* I4̄ Zr₃Te (110) deposited on Fm3̄m Au (110): r2SCAN+rVV10 work of separation 4.36 J m-2, shortest interatomic distance across the interface 2.69 Å, Φ(film) − Φ(substrate) -1.56 eV
* F4̄3m ZnSe (110) deposited on Cmcm Sr₃Sn₂O₇ (100), coincidence cell 2: r2SCAN+rVV10 work of separation 0.463 J m-2, shortest interatomic distance across the interface 1.93 Å, interfacial dipole energy 1.65 eV
* P6₃/mmc Hf (101̄0)/P3̄m1 La₂O₂S (011̄1): r2SCAN+rVV10 with HSE06 band edges (remark: this method failed a lab check: a barrier's change between two metals on one substrate) barrier height Φ_Bn 0.397 eV, barrier height Φ_Bp 3.69 eV
* TaN contact on ZnS (110): r2SCAN with HSE06 band edges (remark: this method failed a lab check: a barrier's change between two contacts on one III–V crystal; this method failed a lab check: a barrier's change between two nitrides or other such compounds on Si or Ge) barrier height Φ_Bn 1.30 eV, barrier height Φ_Bp 2.06 eV
* YNi₄P₃ (P4/mmm): r2SCAN meta-GGA mean atomic volume 13.1 Å³ per atom
* Zr3AlC2 MAX phase (P63/mmc): r2SCAN meta-GGA shear modulus G 112 GPa, elastic modulus (E) 270 GPa
* P6₂22 NbGe₂ (101̄0) deposited on P4/nmm LaOF (100): r2SCAN+rVV10 (remark: this method failed a lab check: work of separation) work of separation 1.22 J m-2
* P4̄m2 Ga₂AsP (001) [zincblende (100)] deposited on P4̄3m Cu₃TaS₄ (100), coincidence cell 3: r2SCAN+rVV10 shortest interatomic distance across the interface 2.23 Å
* Pm-3m KMgF3(100) on Pa-3 RuS2(100): r2SCAN+rVV10 with HSE06 band edges hole barrier from the film into the substrate -2.80 eV, electron barrier from the substrate into the film 5.25 eV
* Fm3̄m PbS (100)/Fm3̄m AgCl (100) heterojunction: r2SCAN+rVV10 with HSE06 band edges hole barrier from the film into the substrate 0.892 eV, electron barrier from the substrate into the film -1.02 eV
* Pbcn Rh₂O₃ (001)/Ia3̄ Sc₂O₃ (110) heterojunction: r2SCAN+rVV10 with HSE06 band edges hole barrier from the film into the substrate 1.14 eV, electron barrier from the substrate into the film -1.99 eV
* Fm-3m Cu(100) on F-43m SiGe(110): r2SCAN+rVV10 (remark: this method failed a lab check: work of separation) work of separation 2.48 J m-2
* Ag(111) on Ta-ended Ta2N(10−11) (ε-Fe2N structure): r2SCAN+rVV10 work of separation 3.01 J m-2, adhesion work (no more than twice the surface energy of the metal) 2.48 J m-2, θ_c 0 °, interfacial spacing d 1.84 Å
* F4̄3m InP (110)/R3m BaTiO₃ (112̄0) heterojunction: r2SCAN+rVV10 with HSE06 band edges hole barrier from the film into the substrate 3.14 eV, electron barrier from the substrate into the film 0.857 eV
* Ir(001) on ZrO2-ended BaZrO3(001) (cubic perovskite structure): r2SCAN+rVV10 interfacial spacing d 2.15 Å
* Fd3̄m MgAl₂O₄ (111)/Cmcm Ta₃N₅ (110) heterojunction: r2SCAN+rVV10 with HSE06 band edges hole barrier from the film into the substrate -1.83 eV, electron barrier from the substrate into the film 3.21 eV